Simulation summary

| Crystal | Case | Theory | Remark | Result |
|---|---|---|---|---|
| bare (101̄0) surface of GaN | ordered monolayer of the sulfonic acid C4H10O3S (R-SO3H → RSO3* + H*, R = butyl, H* on a surface anion), 3.04 × 10¹⁴ molecules/cm², 1 per cell | r2SCAN+rVV10 on rev-vdW-DF2 geometries | not checked against measurements | grafting energy per molecule from the vapour onto the ungrafted surface (favourable when negative) -4.47 eV |
| bare (111)-oriented silver surface | ordered monolayer of the alkyne C10H18 (R-C≡CH → RCC* + ½ H2, R = octyl), 4.63 × 10¹⁴ molecules/cm², 1 per cell | optB88-vdW on rev-vdW-DF2 geometries | not checked against measurements | grafting energy per molecule from the vapour onto the ungrafted surface (favourable when negative) -0.94 eV |
| bare m-HfO₂(001) surface | ordered monolayer of the carboxylic acid C12H22O2 (R-COOH → RCOO* + H*, R = undec-10-enyl, H* on a surface anion), 2.53 × 10¹⁴ molecules/cm², 2 per cell | r2SCAN+rVV10 on rev-vdW-DF2 geometries | not checked against measurements; the surface may rebuild to a lower form; includes a rearrangement of the surface | grafting energy per molecule from the vapour onto the ungrafted surface (favourable when negative) -3.63 eV |
| bare (100)-oriented copper surface | ordered monolayer of the alcohol C12H26O (R-OH → RO* + ½ H2, R = dodecyl), 5.26 × 10¹⁴ molecules/cm², 2 per cell | BEEF-vdW on rev-vdW-DF2 geometries | not checked against measurements | grafting energy per molecule from the vapour onto the ungrafted surface (favourable when negative) -0.75 eV; work function of the bare surface 4.74 eV |
| bare Mo(110) | ordered monolayer of the sulfonic acid C10H5F17O3S (R-SO3H → RSO3* + ½ H2, R = 1H,1H,2H,2H-perfluorodecyl), 2.86 molecules per nm², 1 per cell | BEEF-vdW on rev-vdW-DF2 geometries | not checked against measurements | grafting energy per molecule from the vapour onto the ungrafted surface (favourable when negative) -2.97 eV; work function of the bare surface 4.79 eV |
| uncovered (101̄0) surface of hexagonal wurtzite-type ZnO | ordered monolayer of the phosphonic acid C6H7O3P (R-PO(OH)2 → RPO3H* + H*, R = phenyl, H* on a surface anion), 2.39 × 10¹⁴ molecules/cm², 2 per cell | rev-vdW-DF2 | not checked against measurements; protons moved, so the layer isn't quite the equation's product | grafting energy per molecule from the vapour onto the ungrafted surface (favourable when negative) -3.55 eV; ΔE_rxn per unit area (vs uncoated surface + gas, negative if exothermic) -8.5 eV/nm² |
| bare (110) surface of NiAl | ordered monolayer of the phosphonic acid C11H25O4P (R-PO(OH)2 → RPO3H* + ½ H2, R = 11-hydroxyundecyl), 4.33 × 10¹⁴ molecules/cm², 1 per cell | optB88-vdW on rev-vdW-DF2 geometries | not checked against measurements | grafting energy per molecule from the vapour onto the ungrafted surface (favourable when negative) -3.86 eV |
| hexagonal 4H-SiC(0001) with one OH per top-layer Si | ordered monolayer of the silanetriol C12H12O3Si (O-H* + R-Si(OH)3 → O-Si(OH)2R* + H2O, R = biphenyl-4-yl), 4.07 × 10¹⁴ molecules/cm², 2 per cell | optB88-vdW on rev-vdW-DF2 geometries | not checked against measurements; on the hexagonally stacked one of this polytype's two terraces; the silanes aren't cross-linked | grafting energy per molecule from the vapour onto the ungrafted surface (favourable when negative) -1.11 eV |
| bare Ni(111) | ordered monolayer of the amine C6H7N (R-NH2 → RNH2*, R = phenyl), 3.85 molecules per nm², 2 per cell | r2SCAN+rVV10 on rev-vdW-DF2 geometries | not checked against measurements | grafting energy per molecule from the vapour onto the ungrafted surface (favourable when negative) -1.23 eV; work function of the bare surface 5.01 eV |
| bare (111)-oriented gold surface | ordered monolayer of the phosphonic acid C12H11O3P (R-PO(OH)2 → RPO3H* + ½ H2, R = biphenyl-4-yl), 4.58 × 10¹⁴ molecules/cm², 2 per cell | BEEF-vdW on rev-vdW-DF2 geometries | not checked against measurements; without the herringbone reconstruction | grafting energy per molecule from the vapour onto the ungrafted surface (favourable when negative) -0.45 eV; work function of the bare surface 5.38 eV |
| bare (0001)-oriented cobalt surface | ordered monolayer of the carboxylic acid C13H10O2 (R-COOH → RCOO* + ½ H2, R = biphenyl-4-yl), 3.17 × 10¹⁴ molecules/cm², 1 per cell | r2SCAN+rVV10 on rev-vdW-DF2 geometries | not checked against measurements | grafting energy per molecule from the vapour onto the ungrafted surface (favourable when negative) -1.62 eV; work function of the bare surface 5.14 eV |
| clean alpha-Al₂O₃ (11̄02) | ordered monolayer of the carboxylic acid C7H6O2 (R-COOH → RCOO* + H*, R = phenyl, H* on a surface anion), 4.11 × 10¹⁴ molecules/cm², 2 per cell | rev-vdW-DF2 | not checked against measurements | grafting energy per molecule from the vapour onto the ungrafted surface (favourable when negative) -3.28 eV; ΔE_rxn per unit area (vs uncoated surface + gas, negative if exothermic) -13.5 eV/nm² |
| H-covered diamond(111) with one H per top C site | ordered monolayer of the alkyne C6H10 (C-H* + R-C≡CH → C-CH=CHR*, R = butyl), 5.21 × 10¹⁴ molecules/cm², 2 per cell | BEEF-vdW on rev-vdW-DF2 geometries | not checked against measurements | grafting energy per molecule from the vapour onto the ungrafted surface (favourable when negative) -1.11 eV |
| bare (110) surface of RuAl | ordered monolayer of the carboxylic acid C12H24O3 (R-COOH → RCOO* + ½ H2, R = 11-hydroxyundecyl), 5.32 × 10¹⁴ molecules/cm², 2 per cell | BEEF-vdW on rev-vdW-DF2 geometries | not checked against measurements; r2SCAN+rVV10's magnetism here may be an artefact | grafting energy per molecule from the vapour onto the ungrafted surface (favourable when negative) -1.93 eV; work function of the bare surface 4.91 eV |
| bare (111)-oriented platinum surface | ordered monolayer of the carboxylic acid C7H6O2 (R-COOH → RCOO* + ½ H2, R = phenyl), 5 × 10¹⁴ molecules/cm², 2 per cell | BEEF-vdW on rev-vdW-DF2 geometries | not checked against measurements | grafting energy per molecule from the vapour onto the ungrafted surface (favourable when negative) -0.14 eV; work function of the bare surface 5.92 eV |
| bare (111)-oriented rhodium surface | ordered monolayer of the carboxylic acid C7HF5O2 (R-COOH → RCOO* + ½ H2, R = pentafluorophenyl), 2.68 × 10¹⁴ molecules/cm², 1 per cell | optB88-vdW on rev-vdW-DF2 geometries | not checked against measurements | grafting energy per molecule from the vapour onto the ungrafted surface (favourable when negative) -1.41 eV |